Computed values

With harmonic transition-state theory on optB88-vdW//rev-vdW-DF2, we obtain for cleavage of hydrogen from surface-bound SiH$_{3}$OCH(CH$_{3}$)$_{2}$, with SiH$_{2}$OCH(CH$_{3}$)$_{2}$ and H both staying adsorbed, on C54-TiSi$_{2}$(111) terminated by silicon (remark: the same calculation in rev-vdW-DF2 missed its lab check on barriers) a log10(k$_{f}$/s⁻¹) at 200 °C of 11.2, a log10(k$_{f}$/s⁻¹) at 300 °C of 11.4, a log10(k$_{f}$/s⁻¹) at 400 °C of 11.6, a log10 k$_{b}$ (s⁻¹ per site, unit coverages) at 300 °C of 7.5 and a common logarithm of the reaction probability per molecule striking the surface from the gas at 300 °C of -0.4.
With harmonic transition-state theory on optB88-vdW//rev-vdW-DF2, we obtain for MoHOF$_{3}$* → MoOF$_{3}$* + H* on Mo(110) (remark: the same calculation in rev-vdW-DF2 missed its lab check on barriers) a log10(k$_{f}$/s⁻¹) at 200 °C of 11.1, a log10(k$_{f}$/s⁻¹) at 300 °C of 11.5, a log10(k$_{f}$/s⁻¹) at 400 °C of 11.8 and a log10 k$_{b}$ (s⁻¹ per site, unit coverages) at 300 °C of 5.2.
Calculations on the loss of one Cl atom from adsorbed SiCl$_{3}$N(CH$_{3}$)$_{2}$ to the Co/Si-terminated CoSi(100) surface, leaving SiCl$_{2}$N(CH$_{3}$)$_{2}$* and Cl* with harmonic transition-state theory on r2SCAN+rVV10//rev-vdW-DF2 (remark: the same calculation in rev-vdW-DF2 missed its lab check on barriers; an adsorbed state has a lower form, perhaps behind a barrier; DFT didn't follow the whole path; the slab's lower magnetic state isn't used) yield a log10(k$_{f}$/s⁻¹) at 200 °C of 8.4, a log10(k$_{f}$/s⁻¹) at 300 °C of 8.9 and a log10(k$_{f}$/s⁻¹) at 400 °C of 9.2.
Calculations on the reaction cymene* → cyclo[C(C(CH3)2)CHCHC(CH3)CHCH]* + H* on Ru(0001) (cymene: p-cymene) with harmonic transition-state theory on rev-vdW-DF2 (remark: this method missed its lab check on barriers) yield a log10(k$_{f}$/s⁻¹) at 200 °C of 12.5, a log10(k$_{f}$/s⁻¹) at 300 °C of 12.5, a log10(k$_{f}$/s⁻¹) at 400 °C of 12.6, a log10 k$_{b}$ (s⁻¹ per site, unit coverages) at 300 °C of 6.3 and a common logarithm of the reaction probability per molecule striking the surface from the gas at 300 °C of 0.0.